| crystal | space group | case | theory | electron affinity (EA) [eV] |
|---|---|---|---|---|
| PdHfF6 | Fm-3m | (100) surface plane, F termination above PdHfF4, from the bulk band edges | HSE06 | 5.15 |